1. TmZn5 (#194): DFT-r2SCAN Drude plasma frequency 3.15 eV, RMS Fermi velocity 5.09 ×10⁵ m/s, resistivity–mean free path product (ρλ) 27.3 ×10⁻¹⁶ Ω m², plasma frequency along the direction where it is lowest 3.13 eV, maximum plasma energy ħω_p 3.16 eV, resistivity scaling figure of merit ρλ for the best axis 27.2 ×10⁻¹⁶ Ω m²
2. HfTi4S8 (R-3m): DFT-r2SCAN Drude plasma frequency 2.96 eV, RMS Fermi velocity 3.60 ×10⁵ m/s, resistivity–mean free path product (ρλ) 22.6 ×10⁻¹⁶ Ω m², plasma frequency along the direction where it is lowest 2.17 eV, maximum plasma energy ħω_p 3.29 eV, resistivity scaling figure of merit ρλ for the best axis 18.4 ×10⁻¹⁶ Ω m²
3. Mg3PtSn (#12): DFT-r2SCAN Drude plasma frequency 5.29 eV, RMS Fermi velocity 8.28 ×10⁵ m/s, resistivity–mean free path product (ρλ) 15.5 ×10⁻¹⁶ Ω m², plasma frequency along the direction where it is lowest 3.68 eV, maximum plasma energy ħω_p 6.62 eV, resistivity scaling figure of merit ρλ for the best axis 10.7 ×10⁻¹⁶ Ω m²
4. Ca3PdAu2Sn3 (#189): DFT-r2SCAN Drude plasma frequency 3.97 eV, RMS Fermi velocity 4.88 ×10⁵ m/s, resistivity–mean free path product (ρλ) 17.4 ×10⁻¹⁶ Ω m², plasma frequency along the direction where it is lowest 3.92 eV, maximum plasma energy ħω_p 4.07 eV, resistivity scaling figure of merit ρλ for the best axis 16.4 ×10⁻¹⁶ Ω m²
5. Pd7SnAs2Te2 (#139): DFT-r2SCAN Drude plasma frequency 4.54 eV, RMS Fermi velocity 6.53 ×10⁵ m/s, resistivity–mean free path product (ρλ) 18.1 ×10⁻¹⁶ Ω m², plasma frequency along the direction where it is lowest 1.32 eV, maximum plasma energy ħω_p 5.48 eV, resistivity scaling figure of merit ρλ for the best axis 12.6 ×10⁻¹⁶ Ω m²
6. Ti5P2 (#15): DFT-r2SCAN Drude plasma frequency 2.04 eV, RMS Fermi velocity 1.84 ×10⁵ m/s, resistivity–mean free path product (ρλ) 23.3 ×10⁻¹⁶ Ω m², plasma frequency along the direction where it is lowest 1.97 eV, maximum plasma energy ħω_p 2.08 eV, resistivity scaling figure of merit ρλ for the best axis 22.2 ×10⁻¹⁶ Ω m²
7. BaYAl (Cmcm): r2SCAN+rVV10 Drude plasma frequency 1.62 eV, RMS Fermi velocity 2.41 ×10⁵ m/s, resistivity–mean free path product (ρλ) 52.8 ×10⁻¹⁶ Ω m², plasma frequency along the direction where it is lowest 1.01 eV, maximum plasma energy ħω_p 1.95 eV, resistivity scaling figure of merit ρλ for the best axis 38.4 ×10⁻¹⁶ Ω m²
8. CrMnRu (#74): DFT-r2SCAN Drude plasma frequency 3.87 eV, RMS Fermi velocity 2.76 ×10⁵ m/s, resistivity–mean free path product (ρλ) 10.2 ×10⁻¹⁶ Ω m², plasma frequency along the direction where it is lowest 3.21 eV, maximum plasma energy ħω_p 4.16 eV, resistivity scaling figure of merit ρλ for the best axis 8.91 ×10⁻¹⁶ Ω m²
9. La3Mg3IrIn2 (#189): DFT-r2SCAN Drude plasma frequency 2.18 eV, RMS Fermi velocity 2.13 ×10⁵ m/s, resistivity–mean free path product (ρλ) 25.5 ×10⁻¹⁶ Ω m², plasma frequency along the direction where it is lowest 2.06 eV, maximum plasma energy ħω_p 2.24 eV, resistivity scaling figure of merit ρλ for the best axis 23.7 ×10⁻¹⁶ Ω m²
10. Ca3Zn2In9 (#71): DFT-r2SCAN Drude plasma frequency 4.48 eV, RMS Fermi velocity 7.54 ×10⁵ m/s, resistivity–mean free path product (ρλ) 19.5 ×10⁻¹⁶ Ω m², plasma frequency along the direction where it is lowest 4.26 eV, maximum plasma energy ħω_p 4.73 eV, resistivity scaling figure of merit ρλ for the best axis 17.7 ×10⁻¹⁶ Ω m²
11. La2CuS4 (#11): DFT-r2SCAN Drude plasma frequency 2.93 eV, RMS Fermi velocity 9.07 ×10⁵ m/s, resistivity–mean free path product (ρλ) 51.7 ×10⁻¹⁶ Ω m², plasma frequency along the direction where it is lowest 0.06 eV, maximum plasma energy ħω_p 5.08 eV, resistivity scaling figure of merit ρλ for the best axis 17.3 ×10⁻¹⁶ Ω m²
12. VMo14Cr (#123): DFT-r2SCAN Drude plasma frequency 6.57 eV, RMS Fermi velocity 6.86 ×10⁵ m/s, resistivity–mean free path product (ρλ) 8.77 ×10⁻¹⁶ Ω m², plasma frequency along the direction where it is lowest 6.53 eV, maximum plasma energy ħω_p 6.60 eV, resistivity scaling figure of merit ρλ for the best axis 8.71 ×10⁻¹⁶ Ω m²
13. GdH2 (Fm-3m): DFT-r2SCAN Drude plasma frequency 3.63 eV, RMS Fermi velocity 5.10 ×10⁵ m/s, resistivity–mean free path product (ρλ) 19.6 ×10⁻¹⁶ Ω m²
14. Ba3Cu (#123): DFT-r2SCAN Drude plasma frequency 2.68 eV, RMS Fermi velocity 4.33 ×10⁵ m/s, resistivity–mean free path product (ρλ) 30.7 ×10⁻¹⁶ Ω m², plasma frequency along the direction where it is lowest 2.24 eV, maximum plasma energy ħω_p 2.87 eV, resistivity scaling figure of merit ρλ for the best axis 26.5 ×10⁻¹⁶ Ω m²
15. Zr2Pd4Au3 (#12): DFT-r2SCAN Drude plasma frequency 3.42 eV, RMS Fermi velocity 4.26 ×10⁵ m/s, resistivity–mean free path product (ρλ) 19.1 ×10⁻¹⁶ Ω m², plasma frequency along the direction where it is lowest 3.06 eV, maximum plasma energy ħω_p 3.73 eV, resistivity scaling figure of merit ρλ for the best axis 16.2 ×10⁻¹⁶ Ω m²
16. YbNiSi2 (#63): DFT-r2SCAN Drude plasma frequency 4.20 eV, RMS Fermi velocity 4.36 ×10⁵ m/s, resistivity–mean free path product (ρλ) 12.6 ×10⁻¹⁶ Ω m², plasma frequency along the direction where it is lowest 3.24 eV, maximum plasma energy ħω_p 4.76 eV, resistivity scaling figure of merit ρλ for the best axis 10.1 ×10⁻¹⁶ Ω m²
17. Ti2Pd9Ag (#123): DFT-r2SCAN Drude plasma frequency 3.83 eV, RMS Fermi velocity 3.99 ×10⁵ m/s, resistivity–mean free path product (ρλ) 15.8 ×10⁻¹⁶ Ω m², plasma frequency along the direction where it is lowest 2.30 eV, maximum plasma energy ħω_p 4.39 eV, resistivity scaling figure of merit ρλ for the best axis 12.8 ×10⁻¹⁶ Ω m²
18. Hf3V2Ge3 (#193): DFT-r2SCAN Drude plasma frequency 2.23 eV, RMS Fermi velocity 2.84 ×10⁵ m/s, resistivity–mean free path product (ρλ) 32.0 ×10⁻¹⁶ Ω m², plasma frequency along the direction where it is lowest 1.63 eV, maximum plasma energy ħω_p 3.10 eV, resistivity scaling figure of merit ρλ for the best axis 19.0 ×10⁻¹⁶ Ω m²
19. CoPd2Pt5 (I4/mmm): DFT-r2SCAN Drude plasma frequency 4.18 eV, RMS Fermi velocity 3.08 ×10⁵ m/s, resistivity–mean free path product (ρλ) 9.84 ×10⁻¹⁶ Ω m², plasma frequency along the direction where it is lowest 3.44 eV, maximum plasma energy ħω_p 4.50 eV, resistivity scaling figure of merit ρλ for the best axis 8.52 ×10⁻¹⁶ Ω m²
20. Pd2GaAl4 (R-3m): DFT-r2SCAN Drude plasma frequency 6.97 eV, RMS Fermi velocity 9.90 ×10⁵ m/s, resistivity–mean free path product (ρλ) 10.4 ×10⁻¹⁶ Ω m², plasma frequency along the direction where it is lowest 5.36 eV, maximum plasma energy ħω_p 7.65 eV, resistivity scaling figure of merit ρλ for the best axis 8.85 ×10⁻¹⁶ Ω m²
21. La2PdCu3Sb4 (#115): DFT-r2SCAN Drude plasma frequency 4.26 eV, RMS Fermi velocity 8.56 ×10⁵ m/s, resistivity–mean free path product (ρλ) 26.3 ×10⁻¹⁶ Ω m², plasma frequency along the direction where it is lowest 1.62 eV, maximum plasma energy ħω_p 5.09 eV, resistivity scaling figure of merit ρλ for the best axis 19.2 ×10⁻¹⁶ Ω m²
22. TiIr6Al5 (#71): DFT-r2SCAN Drude plasma frequency 3.30 eV, RMS Fermi velocity 4.72 ×10⁵ m/s, resistivity–mean free path product (ρλ) 22.6 ×10⁻¹⁶ Ω m², plasma frequency along the direction where it is lowest 1.45 eV, maximum plasma energy ħω_p 5.25 eV, resistivity scaling figure of merit ρλ for the best axis 9.02 ×10⁻¹⁶ Ω m²
23. Mo2Ru6B (Fm-3m): DFT-r2SCAN Drude plasma frequency 5.58 eV, RMS Fermi velocity 5.71 ×10⁵ m/s, resistivity–mean free path product (ρλ) 9.71 ×10⁻¹⁶ Ω m²
24. In5Te (#8): DFT-r2SCAN Drude plasma frequency 5.13 eV, RMS Fermi velocity 8.53 ×10⁵ m/s, resistivity–mean free path product (ρλ) 17.2 ×10⁻¹⁶ Ω m², plasma frequency along the direction where it is lowest 4.07 eV, maximum plasma energy ħω_p 5.60 eV, resistivity scaling figure of merit ρλ for the best axis 14.3 ×10⁻¹⁶ Ω m²
25. Y3Ni8Sn (#160): DFT-r2SCAN Drude plasma frequency 2.34 eV, RMS Fermi velocity 1.95 ×10⁵ m/s, resistivity–mean free path product (ρλ) 19.1 ×10⁻¹⁶ Ω m², plasma frequency along the direction where it is lowest 1.94 eV, maximum plasma energy ħω_p 2.51 eV, resistivity scaling figure of merit ρλ for the best axis 17.0 ×10⁻¹⁶ Ω m²
26. Sr3InGaSn2 (#44): DFT-r2SCAN Drude plasma frequency 2.42 eV, RMS Fermi velocity 5.17 ×10⁵ m/s, resistivity–mean free path product (ρλ) 45.1 ×10⁻¹⁶ Ω m², plasma frequency along the direction where it is lowest 1.15 eV, maximum plasma energy ħω_p 2.97 eV, resistivity scaling figure of merit ρλ for the best axis 27.8 ×10⁻¹⁶ Ω m²
27. Y8Pt3AsTe4 (#166): r2SCAN+rVV10 Drude plasma frequency 2.14 eV, RMS Fermi velocity 2.49 ×10⁵ m/s, resistivity–mean free path product (ρλ) 30.0 ×10⁻¹⁶ Ω m², plasma frequency along the direction where it is lowest 1.84 eV, maximum plasma energy ħω_p 2.64 eV, resistivity scaling figure of merit ρλ for the best axis 23.1 ×10⁻¹⁶ Ω m²
28. Rh2GeSb (#31): DFT-r2SCAN Drude plasma frequency 3.66 eV, RMS Fermi velocity 7.55 ×10⁵ m/s, resistivity–mean free path product (ρλ) 28.2 ×10⁻¹⁶ Ω m², plasma frequency along the direction where it is lowest 2.65 eV, maximum plasma energy ħω_p 4.91 eV, resistivity scaling figure of merit ρλ for the best axis 15.8 ×10⁻¹⁶ Ω m²
29. Mg3Pt2 (Immm): DFT-r2SCAN Drude plasma frequency 6.20 eV, RMS Fermi velocity 9.26 ×10⁵ m/s, resistivity–mean free path product (ρλ) 12.5 ×10⁻¹⁶ Ω m², plasma frequency along the direction where it is lowest 5.00 eV, maximum plasma energy ħω_p 7.02 eV, resistivity scaling figure of merit ρλ for the best axis 10.0 ×10⁻¹⁶ Ω m²
30. Zr2Mo3Mn (#166): DFT-r2SCAN Drude plasma frequency 3.79 eV, RMS Fermi velocity 3.79 ×10⁵ m/s, resistivity–mean free path product (ρλ) 14.1 ×10⁻¹⁶ Ω m², plasma frequency along the direction where it is lowest 2.33 eV, maximum plasma energy ħω_p 4.34 eV, resistivity scaling figure of merit ρλ for the best axis 10.9 ×10⁻¹⁶ Ω m²
31. Co4AmO8 (C2/m): r2SCAN+U Drude plasma frequency 0.59 eV, RMS Fermi velocity 0.73 ×10⁵ m/s, resistivity–mean free path product (ρλ) 110 ×10⁻¹⁶ Ω m², plasma frequency along the direction where it is lowest 0.51 eV, maximum plasma energy ħω_p 0.63 eV, resistivity scaling figure of merit ρλ for the best axis 95.6 ×10⁻¹⁶ Ω m²
32. Lu3GaSe2 (#71): DFT-r2SCAN Drude plasma frequency 2.93 eV, RMS Fermi velocity 6.54 ×10⁵ m/s, resistivity–mean free path product (ρλ) 38.0 ×10⁻¹⁶ Ω m², plasma frequency along the direction where it is lowest 2.44 eV, maximum plasma energy ħω_p 3.34 eV, resistivity scaling figure of merit ρλ for the best axis 29.9 ×10⁻¹⁶ Ω m²